Simulation summary

Crystal  Space group  System  Functional  Result  experiment
chalcopyrite ZnGeP2  I-42d  -  r²SCAN  mean linear expansion coefficient α at 100 K 2.2 ppm/K; mean linear expansion coefficient α at 200 K 5.2 ppm/K; mean linear expansion coefficient α at 300 K 6.4 ppm/K; mean linear expansion coefficient α at 400 K 6.9 ppm/K; mean linear expansion coefficient α at 500 K 7.2 ppm/K; mean linear expansion coefficient α at 700 K 7.4 ppm/K  linear thermal expansion coefficient = 5 10⁻⁶/K (tetragonal, single crystal, along c)
Rb₂UO₂Cl₄·2H₂O  #2  -  r²SCAN  c_v at 298 K 0.464 kJ/(kg K)  -
lanthanum bismuth tin oxide LaBiSnO₆  #163  -  r²SCAN  single-axis rms displacement u_rms (La, 298 K) 0.082 angstrom; single-axis rms displacement u_rms (Bi, 298 K) 0.068 angstrom; single-axis rms displacement u_rms (Sn, 298 K) 0.070 angstrom; single-axis rms displacement u_rms (O, 298 K) 0.092 angstrom  -
yttrium aluminum oxide YAl₃O₆  #15  conduction electrons  HSE06 + SOC  peak relaxation-time-normalized power factor at 300 K 2.8 ×10¹⁰ W/(m K² s); peak relaxation-time-normalized power factor at 600 K 7.5 ×10¹⁰ W/(m K² s); peak relaxation-time-normalized power factor at 900 K 13 ×10¹⁰ W/(m K² s)  -
Ag₃SbBr₂F₆  #12  Br 3d5/2 core electrons  HSE  E_B measured from E_VBM 67.01 eV  -
Sc₂CF₂  #164  at 600 K  r2SCAN+rVV10  κ_L along a 6.3 W/(m·K); phonon thermal conductivity along b 6.3 W/(m·K); lattice thermal conductivity along the c axis 2.6 W/(m·K)  -
CaSbF₅  #14  -  r²SCAN  vibrational contribution to the free energy at 50 K 44 meV atom⁻¹; vibrational contribution to the free energy at 100 K 41 meV atom⁻¹; vibrational contribution to the free energy at 200 K 27 meV atom⁻¹; vibrational contribution to the free energy at 298 K 3 meV atom⁻¹; vibrational contribution to the free energy at 600 K -111 meV atom⁻¹; vibrational contribution to the free energy at 1000 K -321 meV atom⁻¹  -
strontium tantalum nitride Sr₂TaN₃  #15  -  r²SCAN  Sr a-axis RMS displacement at 298 K 0.105 angstrom; rms displacement of Sr along the b axis at 298 K 0.083 angstrom; Sr c-axis RMS displacement at 298 K 0.087 angstrom; Ta a-axis RMS displacement at 298 K 0.066 angstrom; rms displacement of Ta along the b axis at 298 K 0.067 angstrom; Ta c-axis RMS displacement at 298 K 0.066 angstrom  -
barium tungsten oxide Ba₃WO₆  #12  holes  HSE06 + SOC  900 K Seebeck coefficient when doped to 1e+18 carriers per cubic centimeter 774 μV/K; 900 K Seebeck coefficient when doped to 1e+19 carriers per cubic centimeter 575 μV/K; 900 K Seebeck coefficient when doped to 1e+20 carriers per cubic centimeter 380 μV/K; 900 K Seebeck coefficient when doped to 1e+21 carriers per cubic centimeter 200 μV/K  -
Ga₂SrSe₂S₂  #66  at 300 K  r2SCAN+rVV10  a-axis lattice thermal conductivity of a single 100 nm grain 3.2 W/(m·K); κ_L ∥ b (within one 100 nm grain) 1.6 W/(m·K); grain-interior phonon thermal conductivity parallel to c at 100 nm grain size 1.5 W/(m·K)  -
strontium bismuth oxide Sr₄Bi₂O  #11  conduction electrons  HSE06 + SOC  600 K Seebeck coefficient when doped to 1e+18 carriers per cubic centimeter -153 μV/K; 600 K Seebeck coefficient when doped to 1e+19 carriers per cubic centimeter -119 μV/K; 600 K Seebeck coefficient when doped to 1e+20 carriers per cubic centimeter -59 μV/K  -
Al₂GeSe  #122  conduction electrons  r2SCAN + SOC  600 K Seebeck coefficient when doped to 1e+18 carriers per cubic centimeter -549 μV/K; 600 K Seebeck coefficient when doped to 1e+19 carriers per cubic centimeter -353 μV/K; 600 K Seebeck coefficient when doped to 1e+20 carriers per cubic centimeter -175 μV/K; 600 K Seebeck coefficient when doped to 1e+21 carriers per cubic centimeter -60 μV/K  -